[B3LYP-D4/C-PCM with 12 explicit outer waters] [Pb(C2H3N3)(H2O)5]2+ (solvent: water), pentagonal pyramidal, singlet, ligand bound by 1 ring N, protonated at ring N; ligand, in any protonation state: 1,2,4-triazole: average Pb–N bond distance to the ligand ring = 2.459 angstrom, average Pb–OH₂ bond length = 2.688 angstrom, total number of HBs donated to the outer solvating waters = 9, hydrogen-bond number NHB (donor: outer waters, acceptor: solute) = 1